Simulation summary

Task: estimate the rev-vdW-DF2 result for CH3CH2CH adsorbed on Si-terminated IrSi(011) (axes b < a < c) (remark: this method missed its lab check).
Answer: formation energy relative to CH4(g) and H2(g) 1.77 eV

Q: What does rev-vdW-DF2 give for the CH3C(C)CH3/Ru(10-15) adsorption system (remark: this method missed its lab check)?
A: The formation energy relative to CH4(g) and H2(g) is 2.15 eV.

Q: What does HSE give for one H substituting for O in amorphous In2O3 (mean over 3 sites with 4 In around the site, Fermi level at the conduction band minimum, against ½O2 and ½H2) (remark: a learned potential made the glass; not checked against measurements; some of its traps are shallow in r2SCAN, and may ionise in a larger cell)?
A: The formation energy in charge state -1 is 5.01 eV.

Task: estimate the HSE result for V_O + 1H defect complex in low-density a-InGaZnO4, ρ = 4.75 g cm⁻³ (mean over 3 sites with 3 In around the site, Fermi level at the conduction band minimum, against ½O2 and ½H2) (remark: a learned potential made the glass; not checked against measurements).
Answer: formation energy in charge state +1 3.20 eV

Q: What does HSE06 (relaxed in HSE06) give for an interstitial O2 molecule in amorphous In-Zn oxide (In:Zn = 1:5) (at a site beside a void where it rests at charge 0 as a triplet O2 molecule, with O bonded to Zn at 2.27 Å, and O bonded to Zn at 2.34 Å, Zn at 2.50 Å, Fermi level at the conduction band minimum, against O2 gas) (remark: a learned potential made the glass; not checked against measurements, and a related check on crystals missed; without dispersion; one site in one model)?
A: The formation energy in charge state -1 is 0.33 eV and the formation energy in charge state -2 is 0.06 eV.

Task: estimate the HISS result for V_Si near the interface of SiO2 on the polar faces of 4H-SiC (3.2 Å into the 4H-SiC from interface 1, the Si face, (0001), of 4H-SiC against SiO2, at a site bonded to 4 C, Fermi level at the VBM of 4H-SiC, against Si) (remark: one site in one model; the defect moves or rebonds away from this site; not checked against measurements).
Answer: defect formation energy in charge state +2 4.50 eV, defect formation energy in charge state +1 5.81 eV and defect formation energy in charge state 0 8.54 eV

Task: estimate the RPBE//rev-vdW-DF2 result for the W(C2H5)F3/W(110) adsorption system (remark: the same calculation in rev-vdW-DF2 missed its lab check).
Answer: formation energy (reference phases: W(s), CH4(g), HF(g), H2(g)) -0.68 eV

Q: What does rev-vdW-DF2 give for surface-bound SiH on (210)-oriented TiSi (silicon termination, axial lengths b < c < a) (remark: this method missed its lab check)?
A: The formation energy relative to SiH4(g) and H2(g) is -0.16 eV.